First-principles data

When Ag₂Cu₁₅Ca₂ (space group R3̄m, rhombohedral) is calculated with r2SCAN meta-GGA, the absorption cross section per unit volume of a small sphere in water from 400 to 700 nm is 24 μm²/μm³ and the absorption cross section per unit volume of a small sphere in water from 700 to 1350 nm is 2.3 μm²/μm³.
When Zn₂Mg₆Ba (space group P4/mmm, tetragonal) is calculated with r2SCAN meta-GGA, the absorption cross section per unit volume of a small sphere in water from 400 to 700 nm is 11 μm²/μm³ and the absorption cross section per unit volume of a small sphere in water from 700 to 1350 nm is 3.1 μm²/μm³.
We ran r2SCAN meta-GGA on InZnTi₂ (space group P4/mmm, tetragonal) and found that its absorption cross section per unit volume of a small sphere in water from 400 to 700 nm is 15 μm²/μm³ and its absorption cross section per unit volume of a small sphere in water from 700 to 1350 nm is 5.1 μm²/μm³.
We ran r2SCAN meta-GGA on Ni₄TmB (space group P6/mmm, hexagonal) and found that its absorption cross section per unit volume of a small sphere in water from 400 to 700 nm is 16 μm²/μm³ and its absorption cross section per unit volume of a small sphere in water from 700 to 1350 nm is 4.5 μm²/μm³.
When Cu₆As (space group R3̄m, rhombohedral) is calculated with r2SCAN meta-GGA, the absorption cross section per unit volume of a small sphere in water from 400 to 700 nm is 17 μm²/μm³ and the absorption cross section per unit volume of a small sphere in water from 700 to 1350 nm is 5.5 μm²/μm³.
We ran r2SCAN meta-GGA on Sn₃RhCa (space group I4mm, tetragonal) and found that its absorption cross section per unit volume of a small sphere in water from 400 to 700 nm is 17 μm²/μm³ and its absorption cross section per unit volume of a small sphere in water from 700 to 1350 nm is 4.8 μm²/μm³.
When Ni₃MgSr₂As₄ (space group P4̄m2, tetragonal) is calculated with r2SCAN meta-GGA, the absorption cross section per unit volume of a small sphere in water from 400 to 700 nm is 18 μm²/μm³ and the absorption cross section per unit volume of a small sphere in water from 700 to 1350 nm is 12 μm²/μm³.
We ran r2SCAN meta-GGA on Al₉Nb₃Ti₄ (space group P4/mmm, tetragonal) and found that its absorption cross section per unit volume of a small sphere in water from 400 to 700 nm is 15 μm²/μm³ and its absorption cross section per unit volume of a small sphere in water from 700 to 1350 nm is 5.2 μm²/μm³.
When gamma-iron disilicide is calculated with r2SCAN meta-GGA, the absorption cross section per unit volume of a small sphere in water from 400 to 700 nm is 28 μm²/μm³ and the absorption cross section per unit volume of a small sphere in water from 700 to 1350 nm is 3.6 μm²/μm³.
When RhCa₆Ba₂ (space group Fm3̄m, cubic) is calculated with r2SCAN meta-GGA, the absorption cross section per unit volume of a small sphere in water from 400 to 700 nm is 46 μm²/μm³ and the absorption cross section per unit volume of a small sphere in water from 700 to 1350 nm is 11 μm²/μm³.
We ran r2SCAN meta-GGA on Zn₄Ag₈Ba (space group I4/mmm, tetragonal) and found that its absorption cross section per unit volume of a small sphere in water from 400 to 700 nm is 23 μm²/μm³ and its absorption cross section per unit volume of a small sphere in water from 700 to 1350 nm is 2.7 μm²/μm³.
We ran r2SCAN meta-GGA on Zr2Pd3Ga4 (space group Cmce) and found that its absorption cross section per unit volume of a small sphere in water from 400 to 700 nm is 18 μm²/μm³ and its absorption cross section per unit volume of a small sphere in water from 700 to 1350 nm is 5.4 μm²/μm³.
When In₈Cu₄Y (space group I4/mmm, tetragonal) is calculated with r2SCAN meta-GGA, the absorption cross section per unit volume of a small sphere in water from 400 to 700 nm is 8.6 μm²/μm³ and the absorption cross section per unit volume of a small sphere in water from 700 to 1350 nm is 2.5 μm²/μm³.
When Hf4ZnC2Sb (space group P-6m2) is calculated with r2SCAN meta-GGA, the absorption cross section per unit volume of a small sphere in water from 400 to 700 nm is 20 μm²/μm³ and the absorption cross section per unit volume of a small sphere in water from 700 to 1350 nm is 5.3 μm²/μm³.
When NaRe2O2Cl6 (space group Immm) is calculated with r2SCAN+rVV10, the absorption cross section per unit volume of a small sphere in water from 400 to 700 nm is 25 μm²/μm³ and the absorption cross section per unit volume of a small sphere in water from 700 to 1350 nm is 1.7 μm²/μm³.
We ran r2SCAN meta-GGA on InNiPr (space group P6̄2m, hexagonal) and found that its absorption cross section per unit volume of a small sphere in water from 400 to 700 nm is 15 μm²/μm³ and its absorption cross section per unit volume of a small sphere in water from 700 to 1350 nm is 5.6 μm²/μm³.
When Rh₆WNb (space group P6̄m2, hexagonal) is calculated with r2SCAN meta-GGA, the absorption cross section per unit volume of a small sphere in water from 400 to 700 nm is 5.4 μm²/μm³ and the absorption cross section per unit volume of a small sphere in water from 700 to 1350 nm is 3.0 μm²/μm³.
When Ba2Pt4ZnGe3 (space group P-4m2) is calculated with r2SCAN meta-GGA, the absorption cross section per unit volume of a small sphere in water from 400 to 700 nm is 25 μm²/μm³ and the absorption cross section per unit volume of a small sphere in water from 700 to 1350 nm is 7.1 μm²/μm³.
We ran r2SCAN meta-GGA on Sn₄Cu₄Sr₃ (space group Immm, orthorhombic) and found that its absorption cross section per unit volume of a small sphere in water from 400 to 700 nm is 22 μm²/μm³ and its absorption cross section per unit volume of a small sphere in water from 700 to 1350 nm is 9.0 μm²/μm³.
When AlGaPt₂Sr₂ (space group Ibam, orthorhombic) is calculated with r2SCAN meta-GGA, the absorption cross section per unit volume of a small sphere in water from 400 to 700 nm is 26 μm²/μm³ and the absorption cross section per unit volume of a small sphere in water from 700 to 1350 nm is 5.0 μm²/μm³.
We ran r2SCAN meta-GGA on Ni₃MgCa₂Ge₄ (space group P4̄m2, tetragonal) and found that its absorption cross section per unit volume of a small sphere in water from 400 to 700 nm is 27 μm²/μm³ and its absorption cross section per unit volume of a small sphere in water from 700 to 1350 nm is 6.1 μm²/μm³.
We ran r2SCAN meta-GGA on CoTa₅ (space group Cmmm, orthorhombic) and found that its absorption cross section per unit volume of a small sphere in water from 400 to 700 nm is 14 μm²/μm³ and its absorption cross section per unit volume of a small sphere in water from 700 to 1350 nm is 4.2 μm²/μm³.
When Ag₂Gd (space group I4/mmm, tetragonal) is calculated with r2SCAN meta-GGA, the absorption cross section per unit volume of a small sphere in water from 400 to 700 nm is 22 μm²/μm³ and the absorption cross section per unit volume of a small sphere in water from 700 to 1350 nm is 6.5 μm²/μm³.
When Cu₆LuO₈Br (space group Fm3̄m, cubic) is calculated with r2SCAN meta-GGA, the absorption cross section per unit volume of a small sphere in water from 400 to 700 nm is 20 μm²/μm³ and the absorption cross section per unit volume of a small sphere in water from 700 to 1350 nm is 7.1 μm²/μm³.